Simulation summary

| formula | space group | theory | result |
|---|---|---|---|
| P3 Sc6 Se2 Te1 | C2/m | vdW-DF3-opt1 | volume 19.8 Å³ per atom |
| Na2 O4 P1 Tl1 | Imm2 | GGA-PBEsol | lowest optical phonon at the zone centre (negative if imaginary) -109.6 cm⁻¹; mean electronic relative permittivity 3.356; long-wavelength refractive index (mean over directions) 1.832 |